{"compound": "La4C4SO3", "space_group": "Cm", "method": "GGA-PBEsol", "static dielectric constant": 17.3}